* ZnGaInO<sub>4</sub> (space group P2/m), Al–Li defect pair (AlGa–LiZn), cation-ordered structure, total magnetic moment 1 μB for q = 0 and 0 μB for q = -1: DFT-HSE06 (remark: the pair isn't bound at some charges) mass-weighted displacement ΔQ between the charge states (0/-1) 2.37 amu^½ Å, largest displacement of an atom between the charge states (0/-1) 0.13 Å
* wurtzite GaN (space group P63mc), Li on Ga's site next to interstitial F, net spin 0 μB at charge +1 and 1 μB at charge 0: DFT-HSE06 (remark: the same atoms are lower as another defect; the spin is unsure; may be a broken-symmetry spin state) mass-weighted displacement ΔQ between the charge states (+1/0) 2.75 amu^½ Å, largest displacement of an atom between the charge states (+1/0) 0.42 Å
* H interstitial near the amorphous Al<sub>2</sub>O<sub>3</sub>/monolayer WSe<sub>2</sub> interface, site in a-Al<sub>2</sub>O<sub>3</sub> at 3.3 Å from interface no. 2, bound to 1 O in the +1 state and to 2 Al in the -1 state: HSE06+D3(BJ) (remark: one site in one model; includes a wider rearrangement of the stack; this method missed its lab check; includes rebonding) mass-weighted displacement ΔQ between the charge states (+1/-1) 17.1 amu^½ Å
* baddeleyite-type HfO<sub>2</sub>, Si–W defect pair (SiHf–WHf), total magnetic moment 1 μB for q = +3 and 0 μB for q = +2: DD-r2SCAN (remark: the same atoms are lower as another defect) mass-weighted displacement ΔQ between the charge states (+3/+2) 3.42 amu^½ Å, largest displacement of an atom between the charge states (+3/+2) 0.21 Å
* Ge, C–N defect pair (CGe–NGe), total magnetic moment 1 μB for q = -2 and 0 μB for q = -3: HISS (remark: it has rearranged away from the named sites; one charge is never the lowest (negative U)) mass-weighted displacement ΔQ between the charge states (-2/-3) 2.81 amu^½ Å, largest displacement of an atom between the charge states (-2/-3) 0.14 Å
* extra O atom at an interstitial site near the amorphous Al<sub>2</sub>O<sub>3</sub>/amorphous In<sub>3</sub>GaZn<sub>2</sub>O<sub>8</sub> interface, 6.2 Å from interface 2 inside amorphous In<sub>3</sub>GaZn<sub>2</sub>O<sub>8</sub>, coordinated by 1 In + 2 O in the +2 charge state and by 2 In + 1 Zn in the -2 state: DFT-HSE06 (remark: one site in one model; a metastable level; not converged with the cell's size; this method missed its lab check; includes rebonding) mass-weighted displacement ΔQ between the charge states (+2/+1) 10.6 amu^½ Å
* wurtzite ZnO (space group P63mc), Re on Zn's site, net spin 2 μB at charge +3 and 3 μB at charge +2: DFT-HSE06 mass-weighted displacement ΔQ between the charge states (+3/+2) 4.12 amu^½ Å, largest displacement of an atom between the charge states (+3/+2) 0.24 Å
* rutile TiO<sub>2</sub> (space group P4<sub>2</sub>/mnm), Fe replacing Ti (FeTi), total magnetic moment 4 μB for q = 0 and 5 μB for q = -1: DFT-HSE06 (remark: depends on the cell's size) mass-weighted displacement ΔQ between the charge states (0/-1) 2.69 amu^½ Å, largest displacement of an atom between the charge states (0/-1) 0.14 Å
* ZrHfO<sub>4</sub> (space group Pc), Au replacing Hf (AuHf), total magnetic moment 1 μB for q = -2 and 0 μB for q = -3: DFT-HSE06 (remark: it has rearranged away from the named sites) mass-weighted displacement ΔQ between the charge states (-2/-3) 12.26 amu^½ Å, largest displacement of an atom between the charge states (-2/-3) 0.81 Å
* β-Ga<sub>2</sub>O<sub>3</sub>, Re replacing Ga (ReGa), Ga site with 4 O ligands, mean bond length 1.84 Å, net spin moment 0 μB when the charge is +4 and 1 μB when it is +3, metastable geometry at charge +3: DD-r2SCAN mass-weighted displacement ΔQ between the charge states (+4/+3) 9.41 amu^½ Å, largest displacement of an atom between the charge states (+4/+3) 0.63 Å
* α-Al2O3 (space group R-3c), As on Al's site, net spin 1 μB at charge -3 and 0 μB at charge -4, in a metastable form at charge -3: HISS (remark: one charge is never the lowest (negative U); an unsure charge correction) mass-weighted displacement ΔQ between the charge states (-3/-4) 5.58 amu^½ Å, largest displacement of an atom between the charge states (-3/-4) 0.57 Å
* 3C-SiC (space group F-43m), Ga replacing Si (GaSi), total magnetic moment 1 μB for q = 0 and 0 μB for q = -1: DFT-HSE06 mass-weighted displacement ΔQ between the charge states (0/-1) 0.85 amu^½ Å, largest displacement of an atom between the charge states (0/-1) 0.08 Å
* c-In<sub>2</sub>O<sub>3</sub>, Co replacing In (CoIn), In site with 6 O ligands, mean bond length 2.18 Å, net spin moment 1 μB when the charge is +1 and 2 μB when it is 0, metastable geometry at charge 0: DD-r2SCAN (remark: a lower electronic state was found) mass-weighted displacement ΔQ between the charge states (+1/0) 2.24 amu^½ Å, largest displacement of an atom between the charge states (+1/0) 0.26 Å
* rutile GeO<sub>2</sub>, Cu replacing Ge (CuGe), total magnetic moment 2 μB for q = -1 and 1 μB for q = -2: DFT-HSE06 mass-weighted displacement ΔQ between the charge states (-1/-2) 1.08 amu^½ Å, largest displacement of an atom between the charge states (-1/-2) 0.10 Å
* extra F atom at an interstitial site near the amorphous Al<sub>2</sub>O<sub>3</sub>/amorphous InGaZnO<sub>4</sub> interface, 0.2 Å from interface 1 in a-Al<sub>2</sub>O<sub>3</sub>, bonded to 2 Al for q = +1 and to 3 Al for q = -1: DFT-HSE06 (remark: one site in one model; includes a wider rearrangement of the stack; involves a charge at which the stack's own anions bond to each other; the defect moves or rebonds away from this site; this method missed its lab check; includes rebonding) mass-weighted displacement ΔQ between the charge states (+1/-1) 23.6 amu^½ Å
* substitutional nitrogen (N_O) near the interface in an amorphous HfO<sub>2</sub>-on-InGa<sub>3</sub>Zn<sub>2</sub>O<sub>8</sub> stack, both layers amorphous, mixed Ga/Hf/Zn coordination (1/1/1), 0.6 Å inside a-InGa<sub>3</sub>Zn<sub>2</sub>O<sub>8</sub> from interface 1: DFT-HSE06 (remark: one site in one model; a metastable level; the glass itself may hold the carrier; includes a wider rearrangement of the stack; not converged with the cell's size; this method missed its lab check; includes rebonding) mass-weighted displacement ΔQ between the charge states (+4/+3) 11.5 amu^½ Å
* Si, B–C defect pair (B<sub>Si</sub>–C<sub>i</sub>), total magnetic moment 0 μB for q = +1 and 1 μB for q = 0: DD-r2SCAN mass-weighted displacement ΔQ between the charge states (+1/0) 5.87 amu^½ Å, largest displacement of an atom between the charge states (+1/0) 0.71 Å
* MgO, Re replacing Mg (ReMg), total magnetic moment 2 μB for q = +3 and 3 μB for q = +2: DD-r2SCAN mass-weighted displacement ΔQ between the charge states (+3/+2) 1.07 amu^½ Å, largest displacement of an atom between the charge states (+3/+2) 0.09 Å
* h-BN, C replacing B (CB), total magnetic moment 1 μB for q = 0 and 0 μB for q = -1: DD-r2SCAN mass-weighted displacement ΔQ between the charge states (0/-1) 1.66 amu^½ Å, largest displacement of an atom between the charge states (0/-1) 0.33 Å
* 2H-WSe<sub>2</sub>, Ti replacing W (TiW), total magnetic moment 1 μB for q = -1 and 0 μB for q = -2: DD-r2SCAN (remark: an unsure charge correction) mass-weighted displacement ΔQ between the charge states (-1/-2) 0.78 amu^½ Å, largest displacement of an atom between the charge states (-1/-2) 0.02 Å
* C (space group Fd-3m), C self-interstitial (C<sub>i</sub>), total spin moment of 1 μB in the -1 charge state and 0 μB in the -2 charge state, with a metastable structure in the -1 charge state: HISS mass-weighted displacement ΔQ between the charge states (-1/-2) 0.28 amu^½ Å, largest displacement of an atom between the charge states (-1/-2) 0.03 Å
* interstitial C near the polar-face SiO<sub>2</sub>/4H-SiC interfaces, model 3, 4.8 Å inside the a-SiO<sub>2</sub> layer from interface 1, the (0001) Si face of 4H-SiC, (1 O, 1 Si) bonding in the +2 charge state, (1 O, 2 Si) in the -2 charge state: DFT-HSE06 (remark: one site in one model; includes a wider rearrangement of the stack; the defect moves or rebonds away from this site; its depth differs with its charge; this method missed its lab check; includes rebonding) mass-weighted displacement ΔQ between the charge states (+2/0) 22.0 amu^½ Å
* alpha-BeO, O-site vacancy (VO), total magnetic moment 0 μB for q = 0 and 1 μB for q = -1: DD-r2SCAN (remark: one charge is never the lowest (negative U)) mass-weighted displacement ΔQ between the charge states (0/-1) 1.39 amu^½ Å, largest displacement of an atom between the charge states (0/-1) 0.21 Å
* AlN, As replacing Al (AsAl), total magnetic moment 1 μB for q = +1 and 0 μB for q = 0: DFT-HSE06 (remark: one charge is never the lowest (negative U)) mass-weighted displacement ΔQ between the charge states (+1/0) 4.34 amu^½ Å, largest displacement of an atom between the charge states (+1/0) 0.84 Å